Formula & Symmetry & Case & Method & Remark & VBM depth below vacuum [eV] & experiment \\
\hline
ordered Mg$_{0.25}$Cd$_{0.25}$Zn$_{0.5}$O & Cm, monoclinic & (010) surface, slab thickness = 6.8 Å & HSE06@PBE & - & 7.2 & - \\
rock-salt CsCl & Fm-3m & (001) surface, 6.9 Å film & HSE06 & - & 6.6 & CsCl (Pm-3m): ionisation energy = 7.71 eV (photoelectric threshold) \\
BiSbSeTe$_{2}$ & Cm, monoclinic & (010) surface, slab thickness = 8.5 Å & PBE+D3 & - & 4.5 & - \\
AlB2N3 & I-4m2 & (100) surface, 6.8 Å film & PBEsol & - & 5.4 & - \\
Sn & P6$_{3}$/mmc, hexagonal & (0001) surface, 3.8 Å layer with hydrogen surface passivation & PBE & - & 5.0 & - \\
BiSbS3 & C2/m & sheet, 2 layers & PBE+rVV10L & - & 5.8 & - \\
Hf2ZrSeS5 & - & sheet & PBE & - & 6.1 & - \\
MgCrO$_{4}$ (magnesium chromium oxide) & I4$_{1}$/amd, tetragonal & (110) surface, slab thickness = 9.4 Å & AM05 & doubtful & 7.4 & - \\
chalcopyrite In$_{0.5}$Ga$_{0.5}$P & - & (110) surface, slab thickness = 8.0 Å & HSE06@PBE & - & 5.7 & - \\
Bi5SbTe9 & - & neutral Te vacancy (site 7 of 9) in a sheet, 30-atom cell & rev-vdW-DF2 & doubtful & 5.1 & - \\
PtS$_{2}$ (platinum sulfide) & - & two-dimensional crystal & LAK & - & 6.8 & - \\
ordered Mg$_{0.4}$Zn$_{0.6}$S$_{0.6}$Se$_{0.4}$ & R3m, rhombohedral & (11$\bar{2}$0) surface, slab thickness = 7.9 Å & PBEsol & - & 6.1 & - \\
diamond cubic Si & Fd$\bar{3}$m, cubic & (001) surface, 5.4 Å layer with hydrogen surface passivation & r2SCAN & - & 5.6 & - \\
GaAlNP & P3m1 & (11-20) surface, 8.7 Å film & LDA & - & 5.2 & - \\
HfTiO4 & C2/m & (001) surface, 13.0 Å film & optB88-vdW & - & 8.4 & - \\
Ge$_{3}$H & - & two-dimensional crystal & HSE06 & - & 4.7 & - \\
K2S & Fm-3m & (111) surface, 8.3 Å film & LDA & - & 3.5 & - \\
InGaSe2 & P3m1 & sheet, 4 layers & PBE+D3(BJ) & - & 5.4 & - \\
ordered AlP$_{0.75}$As$_{0.25}$ & Cm, monoclinic & (010) surface, slab thickness = 7.8 Å & PBE0@PBE & - & 6.5 & - \\
AlAs & - & (10-10) film, about 14 Å thick & PBEsol & - & 5.4 & - \\
Sb$_{6}$STe$_{8}$ & C2/m, monoclinic & two-dimensional crystal, thickness of 2 layers & LDA & - & 4.8 & - \\
NbMoReS$_{6}$ (niobium molybdenum rhenium sulfide) & Cm, monoclinic & two-dimensional crystal, thickness of 2 layers & r2SCAN+D3(BJ)-ATM & doubtful & 5.5 & - \\
hexagonal-diamond Ge & P6$_{3}$/mmc, hexagonal & (0001) surface, 16.5 Å layer with hydrogen surface passivation & rSCAN & - & 4.3 & - \\
ordered Ga$_{0.6}$Al$_{0.4}$Sb & Imm2, orthorhombic & (100) surface, slab thickness = 4.3 Å & HSE06 & - & 5.4 & - \\